[r2SCAN] PbSnO2 in P4mm, #99, +1.5% uniaxial deformation along [110]: average electron effective mass = 0.29 m_e
[LDA] gallium(II) sulfide (GaS) in P63mc, #186 (remark: doubtful): average electron effective mass = 0.43 m_e
[PBE+D3] Ga8Te3Se3S2 in Cm, #8: average electron effective mass = 0.13 m_e
[LAK] Zn6S5Se in P3m1, #156: average electron effective mass = 0.21 m_e
[PBEsol] Al4N3F3 in C2, #5, ε_biax = +2% in the (001) plane: average electron effective mass = 0.32 m_e
[PBE] NaSr3BiO6 in R-3c, #167, -1.2% uniaxial deformation along [1-100]: average electron effective mass = 0.45 m_e
[r²SCAN+rVV10] scheelite calcium tungstate, 6 GPa: average electron effective mass = 3.89 m_e
[PBE] zirconium germanate (ZrGeO4) in Pmn21, #31, ε_biax = -1.5% in the (100) plane: average electron effective mass = 0.40 m_e
[PBEsol+D3] Zn5S3Te2 in R3m: average electron effective mass = 0.11 m_e
[LDA] Al2AsSb in R3m, #160: average electron effective mass = 0.08 m_e
[PBE] W4Se5Te3 in Cm, #8, +3.6% shear deformation between [100] and [010] (remark: doubtful): average electron effective mass = 0.43 m_e
[LDA] Ge2In2O5 in P-3m1, #164 (remark: doubtful: the gap is so narrow that the bands may be inverted): average electron effective mass = 0.17 m_e